Simulation summary

- Be2Zn4SSe5 (P3m1), neutral Se_{S} center, 48-site supercell, all Δμ = 0 relative to the elemental phases: PET-MAD-S 1.6 (machine-learned potential) formation energy 0.4 eV
- Na2TiTeO6 (R-3), neutral Ti-on-Te antisite, 40-atom cell, from the pure elements: r²SCAN formation energy -3.1 eV
- cesium gallium bromide CsGaBr4 (Pnma), neutral Vac_{Ga} center, 24-site supercell, all Δμ = 0 relative to the elemental phases: PET-OMat-S (machine-learned potential) formation energy 4.8 eV
- intermetallic YZr2Cu9 (R-3m), neutral Y_{Zr} center, 36-site supercell, all Δμ = 0 relative to the elemental phases: r²SCAN formation energy 0.0 eV
- La2RuN3 (Immm), neutral N vacancy (next to 2 Ru), 30-atom cell, from the pure elements: r²SCAN formation energy 1.4 eV
- CdZn2S2Te (P3m1), neutral Te vacancy, 24-atom cell, from the pure elements: LDA (remark: doubtful: it includes the strain energy of another functional's geometry) formation energy 3.6 eV
- In4GaAl3Sb8 (Fmm2), neutral Al-on-In antisite, 32-atom cell, from the pure elements: r2SCAN+D3(BJ) (remark: doubtful: it includes the strain energy of another functional's geometry) formation energy 0.1 eV
- Ti5Ru4Ga (P4/mmm), neutral Ru-on-Ga antisite, 40-atom cell, from the pure elements: HSE06 (remark: doubtful: it includes the strain energy of another functional's geometry) formation energy -1.5 eV
- lanthanum indium fluoride LaInF6 (Fm-3m), neutral La_{In} center, 32-site supercell, all Δμ = 0 relative to the elemental phases: LDA (remark: doubtful: it includes the strain energy of another functional's geometry) formation energy -5.5 eV
- Mg2TeO5 (C2/c), neutral Mg_{Te} center, 48-site supercell, all Δμ = 0 relative to the elemental phases: r2SCAN+D3(BJ) formation energy 3.4 eV
- Hf2Se3Te (P2/m), neutral Li_{i} center, 24-site supercell, all Δμ = 0 relative to the elemental phases: LDA (remark: doubtful: it includes the strain energy of another functional's geometry) formation energy -1.7 eV
- intermetallic Nb3Cr (Fm-3m), neutral Nb_{Cr} center, supercell of 32 atoms, under niobium-rich conditions: r²SCAN formation energy 0.2 eV